Simulation summary

* NaLiSn4As4 in P-1, In substituting for Sn (site 1 of 2), 1 in 12: PBE density of states within about 0.4 eV of the Fermi level 0.277 states/eV per atom
* MgZnO2 in P3m1, trigonal, neutral vacant O site (next to 1 Mg and 3 Zn), 36-atom supercell, referenced to the pure elements: AM05 (remark: doubtful: it includes the strain energy of another functional's geometry) defect formation energy 4.63 eV
* LuAl3O6 in R3, rhombohedral, neutral vacant Lu site, calculated in a cell of 40 atoms: r²SCAN net spin moment of the cell 3.001 μB, largest spin moment on one atom 0.571 μB
* (001) Ta2VC3 surface in Immm, orthorhombic, slab thickness = 9.2 Å: PBEsol work function 4.00 eV